DFT-PBEsol predicts that Ti3Ru (Cmcm) has a resistivity ρ at 300 K of 36.4 uOhm cm.
AM05 predicts that TiVSi (P4/nmm) (+2% strain applied along the [100] axis) has an average volume per atom of 14.0 Å^3/atom.
DSH gives InAl3P2Sb2 (Cm) (+1.5% shear strain between [010] and [001]) a theoretical electronic band gap of 1.38 eV.
DFT (r2SCAN) predicts that GaAlB2Sb4 (Pmm2) has a ΔH_f of 0.21 eV per atom.
WC gives Cu2GaBSe4 (I-4) a m_e* of 0.10 m₀.
r2SCAN+rVV10 gives SnO (Pmn2_1) (+1.5% shear, axes [100] and [010]) a lowest q = 0 optical phonon frequency ν_opt (minus sign if imaginary) of 103.1 cm^-1.
hybrid DFT (HSE06) predicts that LiSr2AgO4 (P4/mmm) has a theoretical electronic band gap of 2.13 eV.
PET-OMAD-S (machine-learned potential) predicts that ordered CdSe0.8Te0.2 (R3m) has a ΔH_f of -0.52 eV per atom.